Simulation summary

We ran DFT-HSE06 on the O_C-V_Si associate in 3C-carborundum (3C polytype, charge -1, spin 1/2, about Cs symmetry, nucleus: C with 3 Si at 1.78 to 1.80 Å, 3.31 Å from the atom with the most spin, mean of 2 alike) and found that its isotropic ¹³C hyperfine coupling constant is 26.4 MHz, its b(¹³C) (where A∥ = a + 2b) is 6.31 MHz, its Voronoi spin population of the atom is 0.067 electrons, its s-projected spin magnetization within the atom's PAW sphere is 0.005 electrons and its atomic p spin population ρ_p (PAW sphere) is 0.035 electrons.